First-principles data

crystal; symmetry; case; functional; N(E) within ~0.2 eV of E_F [states/eV per atom]
hexagonal palladium monotelluride(10-10) surface; -; 14.4 Å film; DFT-r2SCAN; 0.457
Mg3Y3CuSi2; P-62m; -; DFT-HSE06; 0.190